β-Si3N4(0001) with 6.0 OH and 6.0 NH per nm², reaction Ru(tmm)(CO)3 → Ru(tmm)(CO)2* + CO (Ru(tmm)(CO)3 = tricarbonyl(trimethylenemethane)ruthenium) at a full inhibitor layer of (dimethylamino)trimethylsilane (bound by SiMe3(NMe2) + H* → SiC3H9* + C2H7N; 2.0 per nm²), less one molecule per cell,, 1.50 nm² cell
functional: HSE06-D3(BJ)//r²SCAN+rVV10
remark: not checked against measurements; an unconfirmed saddle; the slab has a lower form
transition-state energy (relative to the separated reactants): 0.98 eV
activation barrier (from the adsorbed state): 1.71 eV
shift of the transition-state energy by the inhibitor (inhibited less uninhibited surface, each at its best site): -0.16 eV